- alpha-quartz SiO2 (space group P3221, trigonal), As-for-Si substitution, charge 0, spin 1/2, about C2 symmetry, nucleus: O with 2 Si at 1.61 to 1.62 Å, 4.17 Å from the atom with the most spin, mean of 2 alike: hybrid DFT (HSE06) (remark: this charge is never the stable one) ¹⁷O principal hyperfine coupling constant (smallest in magnitude) -0.80 MHz, intermediate-magnitude principal value of the ¹⁷O hyperfine tensor -0.87 MHz, principal component of A(¹⁷O) with the largest absolute value -8.82 MHz, core-polarization contribution to the ¹⁷O isotropic hyperfine coupling constant 2.06 MHz
- m-HfO2, Ni-for-Hf substitution, charge -1, spin 1/2, about C1 symmetry, nucleus: O with 3 Hf at 2.09 to 2.20 Å and 1 Ni at 2.16 Å, 2.16 Å from the atom with the most spin: hybrid DFT (HSE06) (remark: the ground state is unsure) ¹⁷O principal hyperfine coupling constant (smallest in magnitude) -35.1 MHz, intermediate-magnitude principal value of the ¹⁷O hyperfine tensor -35.2 MHz, principal component of A(¹⁷O) with the largest absolute value -64.9 MHz, core-polarization contribution to the ¹⁷O isotropic hyperfine coupling constant 7.17 MHz